{"formula": "tetragonal AgBaFTe", "sg": "No. 129", "xc": "hybrid DFT (HSE06)", "N_v*K* for holes (HSE06)": 2.5, "hole mass m_h along the lowest-mass direction with the HSE06 hybrid functional [m₀]": 0.39, "HSE06 minimum direct VB1–VB2 splitting near the VBM [eV]": 0.35, "assured HSE06 complexity factor for holes": 2.5, "assured m*_DOS,h (HSE06) [m₀]": 1.05}
{"formula": "cubic H2Ra", "sg": "No. 225", "xc": "hybrid DFT (HSE06)", "N_v*K* for holes (HSE06)": 0.9, "hole mass m_h along the lowest-mass direction with the HSE06 hybrid functional [m₀]": 0.56, "HSE06-calculated hole mass m_h along the highest-mass direction [m₀]": 0.56, "assured HSE06 complexity factor for holes": 0.9, "assured m*_DOS,h (HSE06) [m₀]": 0.54}